Ge on Si's site near the interface of SiO2 on the polar faces of 4H-SiC, 1.1 Å into the amorphous SiO2 from interface 2, the C face, (000-1), of 4H-SiC against SiO2, at a site bonded to 1 C + 3 O
functional: HISS
remark: one site in one model; shallow levels aren't counted
stable charge state q for all Fermi levels in the 4H-SiC gap: 0.00 e